First-principles data

## CrMoN2 (P63/mmc), +1.2% biaxial strain in the (0001) plane
LDA (VWN) results
computed band gap: 0.00 eV

## trigonal NiCo$_{2}$Si$_{6}$ (P$\bar{3}$m1)
SevenNet-0 (machine-learned potential) results
cell volume per atom: 13.0 Å3/atom